Task: estimate the PBE+D3(BJ) result for monoclinic ordered In0.75Ga0.25Se (Pm).
Answer: formation enthalpy -0.48 eV per atom